Computed values

With r2SCAN+rVV10, we obtain for the band of the O-H stretch of OH bonded to Si (one mode per cell) at the reacting site after the step O-HfI3* + H2S → O-HfI2(SH)* + HI (earlier: HfI4 binds at O-H and loses I as HI) on α-cristobalite SiO2(101) with a single-silanol density of 4.9 nm⁻² (lateral cell size 1.6 nm²) (remark: such values missed their lab check in r2SCAN+rVV10; the product may have lower forms) a harmonic vibrational frequency of 3803 cm⁻¹, a Morse-corrected vibrational frequency of 3613 cm⁻¹ and a harmonic band position after H → D exchange of 2770 cm⁻¹.